Computed values

Task: estimate the r²SCAN+rVV10 result for a surface O atom (bonded to 3 La, and to Al of the adsorbate; 0.7 Å below the adsorbate-free surface's top heavy atom) beside the adsorbed product of the step O-H* + AlMe2(OiPr) → O-AlMe(OiPr)* + CH4 on hydroxyl-terminated hexagonal La2O3(0001) with a surface OH density of 10.0 nm⁻² (adsorption density 0.83 nm⁻²) (remark: one of several forms of this termination; the surface is metastable, as it has a lower form; the product may have lower forms).
Answer: shortest O-La bond distance 2.46 Å, d_max(O–La) 2.61 Å and r(O_surf–Al_ads) 1.76 Å